First-principles data

With DFT (r2SCAN), we obtain for a Fe-on-Pt substitution (Fe_Pt) in L12 InPt3 (sublattice concentration 1/24) an a of 4.013 Å, a mean dopant–neighbour distance over the 12 closest atoms of 2.805 Å and a change in cell volume per atom of -0.141 %. With DFT (PBEsol), we obtain for a slab cut parallel to the (100) plane of PtSeSn (around 9 Å in thickness) an a of 6.252 Å, a b-axis length of 6.283 Å, an average nearest-neighbour interatomic distance of 2.515 Å and a vertical distance between the top and bottom atoms of 7.815 Å. As measured, SSn (Pnma) has a density of 5.08 g/cm³ (288 to 298 K). With DFT (PBEsol), we obtain for SSn (P2_12_12_1) an a of 5.848 Å, a b-axis length of 5.922 Å, a c lattice constant of 11.11 Å, a mass per unit volume of 5.205 g/cc, an average nearest-neighbour interatomic distance of 2.595 Å and a minimum nearest-neighbour distance of 2.594 Å. Calculations on NbPd3Zr4 (P4/mmm) with DFT (r2SCAN) yield an a of 3.443 Å, a c lattice constant of 12.78 Å, a mass per unit volume of 8.520 g/cc, an average nearest-neighbour interatomic distance of 2.893 Å and a minimum nearest-neighbour distance of 2.863 Å. With DFT (PBEsol), we obtain for FeMo3Nb4 (Pmmm) an a of 3.166 Å, a b-axis length of 4.465 Å and a c lattice constant of 8.900 Å. With DFT (r2SCAN), we obtain for BaK2O9Ta3 (P-3m1) an a of 5.692 Å and a c lattice constant of 6.977 Å. Calculations on Nb substituting for Ta in Ti3TaC2N2 (R-3m) (1 in 4) with DFT (r2SCAN) yield an a of 3.057 Å, a c lattice constant of 29.92 Å, a mean dopant–neighbour distance over the 6 closest atoms of 2.211 Å and a change in cell volume per atom of 0.077 %. Calculations on La4Se5Y (I4/mmm) with DFT (r2SCAN) yield an a of 4.273 Å, a c lattice constant of 30.23 Å, a mass per unit volume of 6.254 g/cc, an average nearest-neighbour interatomic distance of 2.981 Å and a minimum nearest-neighbour distance of 2.879 Å. With DFT (r2SCAN), we obtain for Rh substituting for Al in Ti3Al (P63/mmc) (1 in 6) an a of 5.716 Å, a c lattice constant of 4.648 Å, a mean dopant–neighbour distance over the 12 closest atoms of 2.844 Å and a change in cell volume per atom of -0.746 %. With r2SCAN+D3(BJ), we obtain for ordered HfTaSe3.5Te0.5 (Pm) an a of 6.312 Å, a b-axis length of 3.640 Å and a c lattice constant of 12.68 Å. Calculations on RuV4W (P4/mmm) with DFT (r2SCAN) yield an a of 3.000 Å, a c lattice constant of 9.073 Å, a mass per unit volume of 9.939 g/cc, an average nearest-neighbour interatomic distance of 2.597 Å and a minimum nearest-neighbour distance of 2.590 Å. Calculations on Cu substituting for Ti in baddeleyite-type TiO2 (P21/c) (1 in 8) with DFT (r2SCAN) yield an a of 4.823 Å, a b-axis length of 4.823 Å, a c lattice constant of 5.092 Å, a mean dopant–neighbour distance over the 7 closest atoms of 2.064 Å and a change in cell volume per atom of 0.603 %. Calculations on a Ge-on-Sb substitution (Ge_Sb) in a sheet of Bi4Sb2SeTe8 (sublattice concentration 1/4) with DFT (PBEsol) yield an a of 4.278 Å, a b-axis length of 11.27 Å, a vertical distance between the top and bottom atoms of 7.387 Å, a mean dopant–neighbour distance over the 6 closest atoms of 2.965 Å and an areal strain based on area per atom of -0.906 %. Calculations on a Pb-on-Li substitution (Pb_Li) (site 2 of 2) in AlGa2Li3O6 (C2/m) (sublattice concentration 1/12) with DFT (r2SCAN) yield an a of 5.054 Å, a b-axis length of 8.769 Å, a c lattice constant of 5.255 Å, a mean dopant–neighbour distance over the 6 closest atoms of 2.402 Å and a change in cell volume per atom of 8.485 %. With DFT (r2SCAN), we obtain for Sc3Pd2NiSn3 (P-62m) an a of 7.380 Å and a c lattice constant of 3.569 Å. With r2SCAN+D3(BJ), we obtain for a Te-on-Sb substitution (Te_Sb) (site 2 of 2) in S2Sb (C2/m) (sublattice concentration 1/12) an a of 15.22 Å, a b-axis length of 3.963 Å, a c lattice constant of 11.46 Å, a mean dopant–neighbour distance over the 5 closest atoms of 2.725 Å and a change in cell volume per atom of 0.161 %.